## RbPrS$_{2}$ (R$\bar{3}$m), P replacing S (P$_{\mathrm{S}}$)
the study of a defect (r2SCAN+rVV10, against HSE06's band edges, with one trapped carrier's self-interaction removed) results
classical energy barrier to non-radiative capture at the defect: 0.57 eV
peak emission energy E$_{em}$: 1.07 eV

## AlSi$_{38}$BC$_{38}$N$_{2}$ (Pm), Sc replacing Si (Sc$_{\mathrm{Si}}$)
the study of a defect (r2SCAN, against HSE06's band edges, with one trapped carrier's self-interaction removed) results
classical energy barrier to non-radiative capture at the defect: 4.35 eV
acceptor-related emission peak energy: 1.93 eV
defect formation energy (DFE) with E$_{F}$ at the center of the band gap, under defect-favoring growth conditions: 2.67 eV